DFT results

## Fe$_2$AsTe (P6$_3$/mmc, #194)
GGA-PBEsol results
remark: without LO-TO splitting
maximum zone-center phonon frequency (no LO-TO splitting): 240 cm^-1

## Hf$_4$AuZnC$_2$ (P$\bar{6}$m2, #187)
MACE-MPA-0 (machine-learned potential) results
remark: without LO-TO splitting
maximum zone-center phonon frequency (no LO-TO splitting): 413 cm^-1

## Na$_2$TlInI$_4$ (Imma, #74)
PET-MAD-S 1.6 (machine-learned potential) results
remark: without LO-TO splitting
maximum zone-center phonon frequency (no LO-TO splitting): 143 cm^-1

## CuAg$_2$Se (C2/m, #12)
MACE-MPA-0 (machine-learned potential) results
remark: without LO-TO splitting
maximum zone-center phonon frequency (no LO-TO splitting): 174 cm^-1

## Zr$_2$WAu (P4/mmm, #123)
GGA-PBEsol results
remark: without LO-TO splitting
maximum zone-center phonon frequency (no LO-TO splitting): 231 cm^-1

## Sc5RuPd4 (P4/mmm)
SevenNet-l3i5 (machine-learned potential) results
remark: without LO-TO splitting
maximum zone-center phonon frequency (no LO-TO splitting): 268 cm^-1

## FeInF$_6$ (R$\bar{3}$m, #166)
r²SCAN results
remark: not the ground state; without LO-TO splitting
maximum zone-center phonon frequency (no LO-TO splitting): 598 cm^-1

## ordered Ga$_{0.625}$Al$_{0.375}$Se$_{0.625}$S$_{0.375}$ (P3m1, #156)
SevenNet-l3i5+D3(BJ) (machine-learned potential) results
remark: without LO-TO splitting
maximum zone-center phonon frequency (no LO-TO splitting): 520 cm^-1

## MnNiSi$_4$ (P4/mmm, #123)
MACE-MPA-0 (machine-learned potential) results
remark: without LO-TO splitting
maximum zone-center phonon frequency (no LO-TO splitting): 415 cm^-1

## CaMn$_2$NbO$_6$ (P1, #1)
CHGNet 0.3.0 (machine-learned potential) results
remark: without LO-TO splitting
maximum zone-center phonon frequency (no LO-TO splitting): 634 cm^-1

## MgPb$_4$S$_5$ (R$\bar{3}$m, #166)
PET-MAD-S 1.6 (machine-learned potential) results
remark: without LO-TO splitting
maximum zone-center phonon frequency (no LO-TO splitting): 303 cm^-1

## ScCu$_2$TaO$_6$ (R3, #146)
r²SCAN results
remark: doubtful; without LO-TO splitting
maximum zone-center phonon frequency (no LO-TO splitting): 763 cm^-1

## Zr$_4$W (I4/m, #87)
GAM results
remark: without LO-TO splitting
maximum zone-center phonon frequency (no LO-TO splitting): 204 cm^-1

## UAu$_2$Ge$_2$ (I4/mmm, #139)
SevenNet-0 (machine-learned potential) results
remark: not the ground state; without LO-TO splitting
maximum zone-center phonon frequency (no LO-TO splitting): 300 cm^-1

## Ta$_4$SnC$_2$As (P$\bar{6}$m2, #187)
GGA-PBEsol results
remark: without LO-TO splitting
maximum zone-center phonon frequency (no LO-TO splitting): 661 cm^-1

## C$_2$H$_{12}$Ga$_2$N$_2$ (P2$_1$/c, #14), under 2 GPa pressure
PET-OMat-S+D3(BJ) (machine-learned potential) results
remark: without LO-TO splitting
maximum zone-center phonon frequency (no LO-TO splitting): 3310 cm^-1